[RPBE//r2SCAN+rVV10] clean GaAs(001)-c(4×4)β, strained by −3.0% in its plane, neutral P atom on As's site, 1.20 nm² cell (remark: r2SCAN+rVV10 missed its lab check): layer-8-to-surface segregation energy, negative if favored = 0.48 eV, segregation energy from the eighth atomic layer to the second atomic layer (a fourfold site next to two anions) (negative if favourable) = 0.12 eV, segregation energy from the eighth atomic layer to the second atomic layer (a threefold site next to one anion) (negative if favourable) = 0.29 eV, energy change on moving the substituent from the eighth atomic layer to the fourth (negative if favourable) = -0.08 eV, segregation energy from the eighth atomic layer to the sixth atomic layer (negative if favourable) = 0.00 eV